formula	case	theory	remark	result
rutile SnO2(110) with 4.7 nm⁻² terminal OH and 4.7 nm⁻² bridging OH	reaction O-H* + MoF6 → O-MoF5* + HF, 1.29 nm² periodic slab model	HSE06-D3(BJ)//r2SCAN+rVV10	not checked against measurements; other bonds change too; sensitive to the slab's thickness	final-state energy with products adsorbed, relative to reactants at infinite separation -1.24 eV; overall reaction energy, separated reactants to separated products -0.57 eV; energy of desorption of the volatile product 0.67 eV
wurtzite CoO(0001) with 5.7 bridging OH per nm² (a model of cobalt's native oxide)	reaction O-H* + Mo(C6H6)2 → O-Mo(C6H6)(C6H6·H)*, 1.40 nm² cell, gas at 10 Pa	transition-state theory on HSE06-D3(BJ)//r2SCAN+rVV10	r2SCAN+rVV10 missed its lab check on sticking probabilities; a lower path may exist; a structure isn't fully relaxed; the product can fall back, so it assumes a further step that takes 1 s; with estimated vibrations	log10 of the net rate per site in s⁻¹ at 150 °C, for this reaction in the absence of competing ones -14.2; log10 of the net rate per site in s⁻¹ at 250 °C, for this reaction in the absence of competing ones -13.9; log10 of the net rate per site in s⁻¹ at 350 °C, for this reaction in the absence of competing ones -13.8; log10 of the net rate per site in s⁻¹ at 450 °C, for this reaction in the absence of competing ones -13.6
clean TiN(100) surface	reaction [C4H9S]* + AlHMe2 → Me* + [C4H9S]AlHMe (AlHMe2 = hydridodimethylaluminium) at a full inhibitor layer of butanethiol (bound by BuSH → C4H9S* + ½ H2; 5.6 per nm²), 10 Pa gas pressure, 1.78 nm² cell	transition-state theory on rev-vdW-DF2//r2SCAN+rVV10	not checked against measurements; from a constrained structure, not a true saddle; other bonds change too; the reference layer relaxed to a lower form; the top may be a constrained point on the way into the layer; with estimated vibrations	log10 of the reactive sticking coefficient at 250 °C -14.6
bare W(110)	reaction C5H15N2Si* → CH3* + C4H12N2Si* at a full inhibitor layer of tris(dimethylamino)(methyl)silane (bound by SiMe(NMe2)3 → SiC5H15N2* + C2H6N*; 1.3 per nm²), 1.48 nm² cell	transition-state theory on rev-vdW-DF2//r2SCAN+rVV10	r2SCAN+rVV10 missed its lab check on layers' densities and losses; a higher saddle may lie on the way; faster ways of decomposing weren't searched; the product can fall back, so it assumes a further step that takes 1 s; the products may lie far above their lowest places; with estimated vibrations	log10 of the net rate per site in s⁻¹ at 150 °C, for this reaction in the absence of competing ones -12.2; log10 of the net rate per site in s⁻¹ at 250 °C, for this reaction in the absence of competing ones -10.0; log10 of the net rate per site in s⁻¹ at 350 °C, for this reaction in the absence of competing ones -8.5; log10 of the net rate per site in s⁻¹ at 450 °C, for this reaction in the absence of competing ones -7.4
amorphous SiO2 surface with an OH density of 4.1 nm⁻²	reaction O-H* + MoCl5 → O-MoCl4* + HCl at a full inhibitor layer of phenol (bound by phenol + OH* → C6H5O* + H2O; 4.1 per nm²), less one molecule per cell,, 10 Pa gas pressure, 1.45 nm² cell	transition-state theory on r2SCAN+rVV10	not checked against measurements; one patch of a glass that a learned potential made; the slab has a lower form; with estimated vibrations	log10 of the pre-exponential factor for the reaction from the adsorbed state in s⁻¹ at 400 °C 12.2; log10 k_fwd (k_fwd in s⁻¹, adsorbed reactant) at 400 °C -4.5
amorphous HfO2 surface with an OH density of 6.7 nm⁻²	reaction O-H* + ZrCp(NMe2)3 → O-Zr(C5H5)(NMe2)2* + HNMe2 (ZrCp(NMe2)3 = (cyclopentadienyl)tris(dimethylamido)zirconium) at a full inhibitor layer of butanethiol (bound by BuSH + OH* → C4H9S* + H2O; 3.3 per nm²), less one molecule per cell,, 1.19 nm² periodic slab model	r2SCAN+rVV10	not checked against measurements; an unconfirmed saddle; one patch of a glass that a learned potential made	ETS relative to the separated reactants -0.61 eV; Ea from the adsorbed state 0.40 eV
clean distorted cubic-phase TaN(100)	reaction HfCl4 → HfCl3* + Cl* at a full inhibitor layer of pyridine (bound by pyridine → C5H4N* + ½ H2; 5.2 per nm²), 1.54 nm² periodic slab model	optB88-vdW//r2SCAN+rVV10	not checked against measurements; from a constrained structure, not a true saddle; the ideal slab's distortion is peculiar to this cell; the reference layer relaxed to a lower form; the top may be a constrained point on the way into the layer	ETS relative to the separated reactants 1.97 eV
bare (0001) face of ruthenium	bis(acetylacetonato)dicarbonylruthenium adsorbed on a full inhibitor layer of acetylacetone (enol) (bound by Hacac → C5H7O2* + ½ H2; 2.5 per nm²), less one molecule per cell,, 10 Pa gas pressure, 1.57 nm² cell	transition-state theory on optB88-vdW//r2SCAN+rVV10	not checked against measurements; with estimated vibrations	log10(equilibrium coverage) of the molecularly adsorbed species at 250 °C, as a fraction of sites and with reactions neglected -1.5